MACE-MPA-0 (machine-learned potential) run on La2TiFeO6 (space group No. 38) finished: GH = 14.38 GPa, VRH-averaged elastic modulus E = 38.99 GPa, ν_VRH = 0.356, longitudinal wave velocity of the polycrystalline aggregate = 4.104 km s⁻¹, aggregate shear-wave velocity VS = 1.943 km s⁻¹, θD^el = 236.6 K
MACE-MPA-0 (machine-learned potential) run on CsCl-type FeAl finished: GH = 90.32 GPa, VRH-averaged elastic modulus E = 223.0 GPa; vs experiment: Young's modulus 261 GPa (B2)
MACE-MPA-0 (machine-learned potential) run on MnFePd3Ni3 (space group No. 38) finished: GH = 75.34 GPa, VRH-averaged elastic modulus E = 196.4 GPa
PET-OMat-S+D3(BJ) (machine-learned potential) run on HfPtGe (space group F-43m), on the lattice of TiPtGe finished: GH = 69.90 GPa, VRH-averaged elastic modulus E = 190.9 GPa, stiffness matrix element C11 = 306.4 GPa, stiffness matrix element C12 = 201.6 GPa, stiffness matrix element C44 = 84.80 GPa, ν_VRH = 0.365